low-density amorphous structure of InGaZnO<sub>4</sub> at 5.24 grams per cubic centimetre, Ga atom (bonded to 5 O; 3.66 Å from the defect) at an O vacancy holding one H (charge +1; as H on metal; the missing O was bonded to 1 Ga and 2 Zn; nearest metals Ga at 1.6 Å, Zn at 2.0 Å, Zn at 2.1 Å, Zn at 3.4 Å and Ga at 3.6 Å) | HSE06 on r²SCAN geometries (remark: such values missed their lab check; a learned potential made the glass; the sign means little, as η is near 1) | ⁷¹Ga QCC (C_Q) -12.8 MHz